Calculated properties

[DFT (r2SCAN)] Sr3Ce2PaN6 [C2/m]: g(EF) = 0.63 per eV per atom
[DFT (r2SCAN)] CaYIr4Ge4 [No. 123]: g(EF) = 0.31 per eV per atom
[DFT (r2SCAN)] TaNb8 [No. 139]: g(EF) = 1.38 per eV per atom
[DFT (r2SCAN)] MnCoPt3 [No. 63]: g(EF) = 0.54 per eV per atom